Formula  Space group  System  Method  Remark  Calculated largest spacing between adjacent energy levels near the Fermi level [eV]  Calculated highest occupied to lowest unoccupied eigenvalue gap [eV]
Mg₂HgZn₂Se₅  No. 8  neutral zinc vacancy defect (VZn) (site 1 of 2), 30-atom supercell  optB88-vdW  doubtful: the moment doesn't fit the electron count, so bands are partly filled on this k-mesh  0.912  0.000